Q: What does B3LYP-D4/C-PCM give for the transition state in the aqueous cleavage of the Y-O bond of YCl2(H2O)-OY(OH)2(H2O) (a cluster model of Y2O3) by acid hydrolysis with H3O⁺ (3 further explicit waters, etchant at 1 mol/L, hydrolysis; at this point: Y-O breaks)?
A: The length of the Y–O bond to the leaving group is 3.198 Å and the imaginary frequency (absolute value) is 75 1/cm.

Task: estimate the ωB97X-D3(BJ) result for gaseous Y(OMe)⁺ (doublet, cation of: methoxoyttrium).
Answer: r(Y-O) 1.886 Å

Task: estimate the B3LYP-D4/C-PCM result for the third saddle point along the reaction coordinate for Y–O cleavage by HF₂⁻ in water (Y₂O₃ modeled as an YF₂(H₂O)-OY(OH)₂(H₂O) cluster) (3 further explicit waters, etchant at 1 mol/L, a path on which the metal first binds the new group; at this point: Y-O breaks).
Answer: length of the Y–O bond to the leaving group 3.240 Å and imaginary frequency (absolute value) 74 1/cm

Task: estimate the B3LYP-D4/C-PCM result for the third intermediate in the aqueous cleavage of the Y-O bond of Y(OH)F(H2O)-OY(OH)2(H2O) (a cluster model of Y2O3) by H3PO4 (3 further explicit waters, etchant at 1 mol/L, a path on which the metal first binds the new group; at this point: with the bond whole and a new group other than water on the metal).
Answer: length of the Y–O bond to the leaving group 2.564 Å

Q: What does B3LYP-D4/C-PCM give for the third transition state in the aqueous cleavage of the Y-O bond of YCl2(H2O)-OY(OH)2(H2O) (a cluster model of Y2O3) by HF2⁻ (3 further explicit waters, etchant at 1 mol/L, a path on which the metal first binds the new group; at this point: 2 H transfers)?
A: The length of the Y–O bond to the leaving group is 2.428 Å and the imaginary frequency (absolute value) is 1153 1/cm.

Q: What does PBE0-D3(BJ) give for gaseous Y(OMe)3?
A: The coordination bond length Y-O, central atom to ligand is 2.024 Å, the intrinsic atomic orbital (IAO) charge of the central Y atom is 1.44 e and the central-atom Y charge from Bader charge analysis is 2.24 e.

Q: What does B3LYP-D4/C-PCM give for the first intermediate in the aqueous cleavage of the Y-O bond of Y(OH)2(H2O)-OY(OH)2(H2O) (a cluster model of Y2O3) by HF2⁻ (3 further explicit waters, etchant at 1 mol/L, a path on which the metal first binds the new group; at this point: with the bond whole and a new group other than water on the metal)?
A: The length of the Y–O bond to the leaving group is 2.298 Å, the yttrium–fluorine distance in the new bond is 2.132 Å and the angle between the newly formed bond and the leaving-group bond is 168 °.